LDA run on Y2Tl2Te3S in Cm (remark: doubtful: it includes the strain energy of another functional's geometry) finished: formation energy referenced to the R-3m phases of YTlTe2 and YTlS2 = 12.24 meV/atom